- single Mo adatom on the Ru(0001) surface whose outermost layer is one-quarter Ga: transition-state theory on PBEsol (remark: not checked against measurements; the added element's arrangement is assumed) hop frequency per pathway in the easiest direction at 25 °C 2.9e-09 s⁻¹, hop frequency per pathway in the easiest direction at 100 °C 4.9e-05 s⁻¹, hop frequency per pathway in the easiest direction at 250 °C 3.3 s⁻¹, hop frequency per pathway in the easiest direction at 400 °C 1500 s⁻¹
- supported Ni_6 cluster on the θ-TaN(0001) surface with a complete NH layer in the next N positions, unreacted with the surface: RPBE (remark: the same calculation in r2SCAN+rVV10 missed its lab check; a lower flat form between the capping groups may have been missed; a larger cell may hold a lower, longer shape; rests on an intact structure that is metastable against reacting with the surface; an idealized termination) energy of the heaped or upright form less the flat-lying form -1.21 eV